low-density non-crystalline InGaZnO4 (mass density 4.75 g/cm³), O atom (neighbours Ga at 1.84 Å (which has 4 O), Ga at 1.88 Å (3 O), In at 2.16 Å (5 O); 2.53 Å from the defect) at an O vacancy holding one H (charge 0; as H on metal; the missing O was bonded to 2 In and 1 Ga; nearest metals Ga at 1.8 Å, In at 2.2 Å, In at 2.4 Å, Ga at 3.3 Å and Zn at 3.3 Å) by HSE06 on r2SCAN geometries (remark: not checked against measurements; a learned potential made the glass; it may ionize in a larger cell; this form is never the stable one in HSE06) -> ¹⁷O Fermi contact term -199 MHz, smallest-magnitude principal value of the ¹⁷O hyperfine tensor -188 MHz, intermediate-magnitude principal value of the ¹⁷O hyperfine tensor -190 MHz, largest-magnitude principal value of the ¹⁷O hyperfine tensor -220 MHz
α-cristobalite SiO2(101) with 4.9 single silanols per nm², band of the C-H stretch of CH bonded to two C and Hf (8 modes per cell) at the reacting site after the step O-H* + Hf(MeCp)2Me(OMe) → O-Hf(MeCp)2(OMe)* + CH4, 1.6 nm² cell by DFT-PBEsol (remark: not checked against measurements; the product may have lower forms) -> infrared intensity I⊥ (per cell, field perpendicular to the surface plane) 22 km/mol